antiperovskite Fe₃GaC by DFT-r2SCAN → net magnetic moment 1.12 μB/atom
MnSn₂ (I4/mcm), -1.5% biaxial strain in the (100) plane by LAK → net magnetic moment 0.85 μB/atom
Fe2CoNi (R3m) by LDA (VWN) → net magnetic moment 1.79 μB/atom
NaLaRu₂O₆ (Amm2), +3% biaxial strain in the (001) plane by DFT-PBEsol → net magnetic moment 0.10 μB/atom